Within transition-state theory on rev-vdW-DF2//r2SCAN+rVV10, Si(NCO)4 adsorbed on a full inhibitor layer of butanethiol (bound by BuSH → C4H9S* + ½ H2; 5.9 per nm²), less one molecule per cell, on clean Mo(110) (1.54 nm² cell, gas at 10 Pa) (remark: not checked against measurements; with estimated vibrations) is found to have a log10(equilibrium coverage) of the molecularly adsorbed species at 250 °C, as a fraction of sites and with reactions neglected of -10.1.

Within transition-state theory on r2SCAN+rVV10, SiCl4 adsorbed on Ge(100)-(2×1):H with one H per dimer atom (1.28 nm² cell, gas at 10 Pa) (remark: not checked against measurements) is found to have a log10(equilibrium coverage) of the molecularly adsorbed species at 250 °C, as a fraction of sites and with reactions neglected of -9.2.

Tetraisopropoxohafnium adsorbed on TiN(111) surface with a full O monolayer at bulk-continuation N sites, one in three O present as O-H (1.62 nm² cell, gas at 10 Pa) was studied in transition-state theory on rev-vdW-DF2//r2SCAN+rVV10 (remark: not checked against measurements), where its log10(equilibrium coverage) of the molecularly adsorbed species at 250 °C, as a fraction of sites and with reactions neglected equals 0.0.

Tetrakis(dimethylamido)molybdenum adsorbed on amorphous HfO₂ with 6.7 OH/nm² (1.19 nm² cell, gas at 10 Pa) was studied in transition-state theory on optB88-vdW//r2SCAN+rVV10 (remark: not checked against measurements; a structure isn't fully relaxed; one patch of a glass that a learned potential made), where its log10(equilibrium coverage) of the molecularly adsorbed species at 250 °C, as a fraction of sites and with reactions neglected equals -7.2.

H2O adsorbed on a full inhibitor layer of butanoic acid (bound by nPrCOOH → C4H7O* + O* + ½ H2; 4.0 per nm²) on clean W(110) (1.48 nm² cell, gas at 10 Pa) was studied in transition-state theory on rev-vdW-DF2//r2SCAN+rVV10 (remark: r2SCAN+rVV10 missed its lab check on layers' densities and losses), where its log10(equilibrium coverage) of the molecularly adsorbed species at 250 °C, as a fraction of sites and with reactions neglected equals -8.8.

Within transition-state theory on r2SCAN+rVV10, H2 adsorbed on AlN(0001), with NH2 on three in four of the top Al atoms and NH3 on the rest, carrying the product of Ru(PhEt)(Et-chd) → Ru(PhEt)* + Et-chd (1.00 nm² cell, gas at 10 Pa) (remark: not checked against measurements; includes a rearrangement of the surface; the polar slab has an unscreened field; the precursor's own reaction is doubtful) is found to have a log10(equilibrium coverage) of the molecularly adsorbed species at 250 °C, as a fraction of sites and with reactions neglected of -7.3.

Within transition-state theory on HSE06-D3(BJ)//r2SCAN+rVV10, bis(cyclopentadienyl)ruthenium adsorbed on dehydrated a-SiO₂ (1.4 free OH nm⁻², strained and exposed Si) (1.45 nm² cell, gas at 10 Pa) (remark: not checked against measurements; one patch of a glass that a learned potential made; the slab has a lower form) is found to have a log10(equilibrium coverage) of the molecularly adsorbed species at 250 °C, as a fraction of sites and with reactions neglected of -4.7.

H2 adsorbed on amorphous Ta₂O₅ with 4.7 OH per nm² after the reaction O-H* + Ru(EtCp)(dmpd) → O-Ru(EtCp)* + Hdmpd (1.27 nm² cell, gas at 10 Pa) was studied in transition-state theory on optB88-vdW//r2SCAN+rVV10 (remark: not checked against measurements; a bond of the adsorbed molecule is much longer than in the gas; one patch of a glass that a learned potential made; the precursor's own reaction is doubtful; the slab has a lower form), where its log10(equilibrium coverage) of the molecularly adsorbed species at 250 °C, as a fraction of sites and with reactions neglected equals -7.5.

Within transition-state theory on r2SCAN+rVV10, pyridine adsorbed on pristine cubic TaN(100), distorted (1.54 nm² cell, gas at 10 Pa) (remark: not checked against measurements; a structure isn't fully relaxed; the ideal slab's distortion is peculiar to this cell) is found to have a log10(equilibrium coverage) of the molecularly adsorbed species at 250 °C, as a fraction of sites and with reactions neglected of 0.0.

MoCl5 adsorbed on a full inhibitor layer of butanethiol (bound by BuSH + OH* → C4H9S* + H2O; 3.8 per nm²), less one molecule per cell, on amorphous RuO₂ film on Ru(0001) bearing 3.8 OH/nm² (model of the native oxide on Ru) (1.57 nm² cell, gas at 10 Pa) was studied in transition-state theory on optB88-vdW//r2SCAN+rVV10 (remark: not checked against measurements; it binds more strongly between the inhibitors; its electronic state is in doubt; one patch of a glass that a learned potential made; rates may be too high at low temperature; the adsorbed precursor is ionized, so this holds only at about one per cell; the reference layer relaxed to a lower form; with estimated vibrations), where its log10(equilibrium coverage) of the molecularly adsorbed species at 400 °C, as a fraction of sites and with reactions neglected equals -4.6.

(cyclopentadienyl)tris(dimethylamido)hafnium adsorbed on a full inhibitor layer of butyl(dimethylamino)dimethylsilane (bound by SiMe2(nBu)(NMe2) → SiC8H20N* + ½ H2; 1.9 per nm²) on clean Ru(0001) (1.57 nm² cell, gas at 10 Pa) was studied in transition-state theory on optB88-vdW//r2SCAN+rVV10 (remark: not checked against measurements; with estimated vibrations), where its log10(equilibrium coverage) of the molecularly adsorbed species at 250 °C, as a fraction of sites and with reactions neglected equals -6.2.

Within transition-state theory on ωB97M-V//r2SCAN+rVV10, HfCl4 adsorbed on a full inhibitor layer of trimethoxy(propyl)silane (bound by Si(nPr)(OMe)3 + H* → SiC5H13O2* + CH4O; 2.0 per nm²) on amorphous WO₃ slab with a surface OH density of 4.1 per nm², modeling the native oxide on tungsten (1.46 nm² cell, gas at 10 Pa) (remark: not checked against measurements; one patch of a glass that a learned potential made; with estimated vibrations) is found to have a log10(equilibrium coverage) of the molecularly adsorbed species at 250 °C, as a fraction of sites and with reactions neglected of -3.8.

Bis(ethylbenzene)molybdenum adsorbed on Si(100)-(2×1), with one Cl on each dimer atom (1.18 nm² cell, gas at 10 Pa) was studied in transition-state theory on HSE06-D3(BJ)//r2SCAN+rVV10 (remark: not checked against measurements; a structure isn't fully relaxed; an electron probably moves on adsorption; its electronic state is in doubt), where its log10(equilibrium coverage) of the molecularly adsorbed species at 250 °C, as a fraction of sites and with reactions neglected equals -5.0.

Within transition-state theory on optB88-vdW//r2SCAN+rVV10, bis(cyclopentadienyl)nickel adsorbed on a full inhibitor layer of aniline (bound by aniline → C6H6N* + ½ H2; 5.4 per nm²), less one molecule per cell, on clean Cu(111) (1.48 nm² cell, gas at 10 Pa) (remark: not checked against measurements; with estimated vibrations) is found to have a log10(equilibrium coverage) of the molecularly adsorbed species at 250 °C, as a fraction of sites and with reactions neglected of -6.5.

Within transition-state theory on rev-vdW-DF2//r2SCAN+rVV10, H2 adsorbed on amorphous Al₂O₃ with adsorbed O-Ru(EtCp)* (OH density 7.2 per nm²) from the reaction of Ru(EtCp)(NC4H4) with O-H* that releases pyrrole (C4H4NH) (1.11 nm² cell, gas at 10 Pa) (remark: not checked against measurements; one patch of a glass that a learned potential made; the precursor's own reaction is doubtful; the reference surface relaxed to a lower form; the slab has a lower form) is found to have a log10(equilibrium coverage) of the molecularly adsorbed species at 250 °C, as a fraction of sites and with reactions neglected of -9.4.

Tricarbonyl(trimethylenemethane)ruthenium adsorbed on OH/H-terminated Si₀.₅Ge₀.₅(100) (Si-OH and Ge-H on every dimer, alternating from side to side along the row) (1.22 nm² cell, gas at 10 Pa) was studied in transition-state theory on HSE06-D3(BJ)//r2SCAN+rVV10 (remark: not checked against measurements; one random arrangement of the alloy), where its log10(equilibrium coverage) of the molecularly adsorbed species at 250 °C, as a fraction of sites and with reactions neglected equals -8.0.